Calculated properties

Rh(CH2CHCH2)(CO) on the (211) surface of rhodium by RPBE//rev-vdW-DF2 (remark: the same calculation in rev-vdW-DF2 missed its lab check) → formation energy referenced to solid Rh and gas-phase CH4, H2O and H2 3.97 eV
gaseous Cu(P(CH3)3)Cp by PBE0-D3(BJ) → Cu-P bond length (central atom to ligand) 2.111 angstrom, Cu-C bond length (central atom to ligand) 2.195 angstrom, q(Cu) from IAO population analysis, central atom 0.69 e, Q_Bader(Cu), central atom 0.34 e
Cl/ML-MoS2 at 11.5 Cl per nm², reaction Cl(g) → Cl(surface), 1.40 nm² cell by RPBE//r²SCAN+rVV10 (remark: not checked against measurements; a rebuilt layer, which a real surface needn't reach) → coverage-averaged reaction energy, 0 → this coverage -0.97 eV
dissociative electron attachment to gas-phase SiHClBr yielding Br⁻ and SiHCl by CCSD(T)//ωB97X-D3(BJ) (remark: not checked against measurements) → reaction threshold energy from thermochemistry at 0 K -0.68 eV
CH3CH(CH3)OH(a) → CH3CH(CH3)O(a) + H(a) on the Al-terminated (110) face of Al3Ti by rev-vdW-DF2 → O-H bond length in the transition state (breaking bond) 1.32 angstrom, transition-state imaginary-mode wavenumber with immobile slab atoms, sign dropped 1302 cm⁻¹, net Bader charge on the adsorbate in the activated complex -0.93 e, ZPE correction to E_a,fwd -0.20 eV
gaseous RhClBr2⁺, quartet, cation of: dibromochlororhodium by B2GP-PLYP-D3(BJ)//ωB97X-D3(BJ) (remark: a ground state's spin is unsure; the ion may have a lower form) → doublet-state electronic energy with respect to the quartet state 0.24 eV
dissociative electron attachment to gas-phase InHBr yielding Br⁻ and InH by PBE0-D3(BJ)//ωB97X-D3(BJ) (remark: not checked against measurements) → reaction threshold energy from thermochemistry at 0 K -0.96 eV
Pca2₁ Hf0.5Zr0.5O2 with 6.25% B on cation sites, compensated by vacancies on 1.56% of O sites, stress-free, one quasi-random Hf15Zr15B2O63 cell, single domain, axis 1 the long one and 3 along the polarization as counted from fluorite by LDA (remark: not checked against measurements) → piezoelectric tensor component e33 -1.29 C m⁻², piezoelectric tensor component e31 -0.53 C m⁻², piezoelectric tensor component e32 -1.04 C m⁻², piezoelectric tensor component e15 0.05 C m⁻², piezoelectric tensor component e24 0.71 C m⁻²
low-cristobalite SiO2(101) (single-silanol coverage: 4.9 nm⁻²), band of the bend of OH bonded to Si (the highest in wavenumber of 3 such; one mode per cell) at the reacting site after the step O-SiH2I* + H2O → O-SiH2(OH)* + HI (earlier: SiH2I2 binds at O-H and loses I as HI), 1.6 nm² cell by PBEsol (remark: not checked against measurements; the product may have lower forms) → infrared band strength per cell for out-of-plane polarisation 4.0 km/mol
the gas-phase dissociative ionization e⁻ + SnH2F → SnHF⁺ + H + 2 e⁻ by CCSD(T)//ωB97X-D3(BJ) (remark: not checked against measurements) → reaction threshold energy from thermochemistry at 0 K 10.93 eV
pair of neutral Hf and Pt atoms in vacuum, lowest electronic state found, relative to the separate atoms by scalar-relativistic LDA (remark: not checked against measurements) → interatomic potential at 1 Å 278.2 eV
bare RuO2(110) facet, reaction HfCl4 → HfCl3* + Cl* (dissociative adsorption), 1.18 nm² cell by r²SCAN+rVV10 (remark: r2SCAN+rVV10's magnetism here may be an artefact) → d(Hf–Cl) at the TS (bond cleaved) 3.24 angstrom, lower bound on the imaginary vibrational wavenumber of the transition state 46 cm⁻¹
amorphous In-Ga-Zn oxide (In:Ga:Zn = 1:3:6), O atom (bonded to 2 Ga and 2 Zn; 2.96 Å from the defect) at interstitial H (charge -1; as H on metal; nearest metals Zn at 1.7 Å, In at 1.9 Å, Zn at 2.8 Å, Zn at 2.9 Å and Zn at 3.2 Å) by HSE06 on r²SCAN geometries (remark: such values missed their lab check; a learned potential made the glass; usually not the lowest form at this charge) → nuclear quadrupole coupling constant C_Q of ¹⁷O 2.88 MHz
the aqueous cleavage of the Al-N bond of Al(OH)2(H2O)-NHAl(OH)2(H2O) (a cluster model of AlN) by H2O2 (keeping its O-O bond), 3 further explicit waters, etchant at 1 mol/L, a path on which the metal first binds the new group by ωB97M-V/C-PCM//B3LYP-D4 (remark: this method missed its lab check; the change with temperature is unreliable; the metal has fewer neighbors than in many solids, so may react far more easily than its film; the metal may hold too few waters; ωB97M-V's barriers on metals are below measured ones; forms with a further bridge, which can be much lower, were left out) → log10 of the pseudo-first-order Eyring rate constant per bond in s⁻¹ at 80 °C and 1 mol/L etchant 5.2
amorphous InGaZnO4 with a low mass density of 5.24 g cm⁻³, O atom (bonded to 1 In, 1 Ga and 1 Zn; 3.06 Å from the defect) at an O vacancy holding one H (charge -1; as H on metal; the missing O was bonded to 2 Ga and 2 Zn; nearest metals Ga at 1.8 Å, Zn at 2.5 Å, Ga at 2.9 Å, In at 3.3 Å and Zn at 3.5 Å) by LAK on r²SCAN geometries (remark: such values missed their lab check; a learned potential made the glass; it may ionize in a larger cell; metals trap two of the electrons, and in HSE06 such forms are almost never as stable as charge +1; includes a lasting rearrangement of the glass) → nuclear quadrupole coupling constant C_Q of ¹⁷O 4.63 MHz
CHOH* → CH* + OH* on Mo(321) by r²SCAN+rVV10//rev-vdW-DF2 (remark: not checked against measurements) → energy of reaction with all species adsorbed separately -2.56 eV
otherwise H-covered Si(001)-2×1, reaction SiH2I2(g) → SiH2I* + I* (dissociative adsorption) at the two atoms of one dimer (bare Si and bare Si), 2.36 nm² cell by r²SCAN+rVV10 → length of the newly formed Si-Si bond in the product 2.33 angstrom, new I-Si bond length in the product 2.48 angstrom
e + SiFBrI → Br + SiFI+ + 2e (dissociative ionization, gas phase) by PBE0-D3(BJ)//ωB97X-D3(BJ) (remark: not checked against measurements) → reaction threshold energy from thermochemistry at 0 K 11.66 eV
2H-AlN, V_Al–V_N complex, in its lowest form at each charge by HSE06 (remark: not checked against measurements) → acceptor ionization energy (-/0) 2.32 eV, pressure coefficient of ε(0/-1) − E_V -24 meV/GPa, shift per unit pressure of the (0/-1) trap depth measured from the conduction band edge, E_C − E_T 68 meV/GPa
gaseous GaMe2(iPr), name: isopropyldimethylgallium by ωB97M-V//ωB97X-D3(BJ) (remark: not checked against measurements) → adiabatic IE 7.72 eV
diamond (C), Ge_C–V_C complex, in its lowest form at each charge by HSE06 → trace of the relaxation volume tensor for q = -1, E_F at the VBM 5.4 Å³, defect relaxation volume in charge state -1 at E_F = E_CBM 4.5 Å³, biaxial strain coefficient of the defect formation energy ((001) plane, tensile positive), lowest value over all orientations, charge state -1, Fermi energy at the valence-band edge -314 meV/%, biaxial strain coefficient of the defect formation energy ((001) plane, tensile positive), highest value over all orientations, charge state -1, Fermi energy at the valence-band edge -259 meV/%, strain derivative of the defect formation energy for uniaxial stress along [110] (tensile strain positive), charge state -1, E_F at the VBM, minimum over defect orientations -328 meV/%, maximum strain derivative of the defect formation energy over orientations, uniaxial tension along [110], charge state -1, Fermi level at the VBM 18 meV/%
butanal adsorbed on bare monoclinic WO3(001), coverage 0.92 per nm², intact by RPBE-D3//r²SCAN+rVV10 → adsorption energy (negative if bound) -0.92 eV
wurtzite GaN, F_i–F_i complex, charge -2 by r2SCAN (remark: such values missed their lab check) → initial-state N 1s core-level shift (CLS) in binding energy vs. pristine bulk, mean over 2 atoms 4.5 Å from the defect centre -1.32 eV
polar orthorhombic (Pca21) ZrO2 with Mg on 3.12% of the cation sites and compensating vacancies on 1.56% of the O sites, (111) film at +1% biaxial strain, one quasi-random Zr31MgO63 cell, uniform polarization reversal with oxygen crossing the cation planes, through Pbcm by r²SCAN+rVV10 (remark: not checked against measurements) → barrier height for polarization switching 133.8 meV per formula unit, end-point energy difference of the switching path (final minus initial) at fixed dopant arrangement -0.5 meV per formula unit, P_s along c (ΔP/2) 67.3 μC cm⁻², spontaneous polarization in the film thickness direction 38.8 μC cm⁻²
pair of neutral Lu and Os atoms in vacuum, lowest electronic state found, spin-unrestricted by scalar-relativistic Hartree-Fock (remark: unlike r2SCAN's) → number of excess majority-spin electrons at a distance of 0.45 Å 3, number of excess majority-spin electrons at a distance of 0.5 Å 3, number of excess majority-spin electrons at a distance of 2 Å 3
Al2O3 (amorphous, 7.2 surface OH per nm²), surface O atom (bonded to S of the adsorbate; 1.1 Å below the adsorbate-free surface's top heavy atom) beside reacted SF4 (split into F2OS (with O from the slab, with no bond to the surface), HF (with H from the slab, with no bond to the surface) and F (on Al)), coverage 0.90 per nm² by PBEsol ΔSCF on r²SCAN+rVV10 geometries (remark: its lab check passed, but had no case like this; one small patch, and a learned potential made the glass; the surface is metastable, as it has a lower form; other products may be lower) → binding energy E_b of the oxygen 1s level with respect to the vacuum level of the surface without adsorbates (calibrated to one measured line) 537.85 eV, O 1s binding energy shift relative to the substrate peak 1.80 eV
fluorite-type CoSi2 (Fm-3m), Zn on Co's site next to a vacancy of Co, in the lowest form on its migration path by RPBE (remark: not checked against measurements) → minimum principal component of the elastic dipole tensor (positive = expansive) 1.4 eV, middle principal value of the elastic dipole tensor P_ij (positive = expands the crystal) 3.4 eV, largest principal value of the elastic dipole tensor (positive for lattice expansion) 4.0 eV
bare Cu(111) slab, Cl atom (bonded to 3 Cu of the surface) of adsorbed atomic Cl, coverage 1.14 per nm² by r²SCAN on r²SCAN+rVV10 geometries → Bader charge on Cl in the ground state -0.54 e, Bader atomic charge q(Cl) in the core-hole final state, hole charge counted -0.04 e, Bader electrons gained by the adsorbate upon core-hole creation (overestimates the charge transfer) 0.49
gas-phase dissociative electron attachment e⁻ + GaMe(iPr) → GaMe + iPr⁻ by B2GP-PLYP-D3(BJ)//ωB97X-D3(BJ) (remark: not checked against measurements) → reaction threshold energy from thermochemistry at 0 K 1.38 eV
gas-phase reaction HfCp2Cl2 + NH3 → HfCpCl2(NH2) + CpH by r²SCAN-D4//PBE0-D3(BJ) (remark: not checked against measurements) → ΔH(298 K) of reaction 56.5 kJ mol⁻¹
H_i in a-In-Zn-O (In:Zn = 1:5), 150-atom sample no. 1 by HSE06 (relaxed in HSE06) (remark: a learned potential made the glass; the activation energy is too high, to judge by measurements) → activation energy for long-range migration out of the deepest trap site, charge +1 1.33 eV
YF3(010), reaction Y(acac)2* + F* + Sn(acac)2(g) → Y(acac)3* + SnF(acac)(g) at a top Y atom (originally bonded to 8 F), 1.66 nm² cell by RPBE//r²SCAN+rVV10 (remark: not checked against measurements; a state may be metastable) → reaction energy for uptake of the ligand 1.44 eV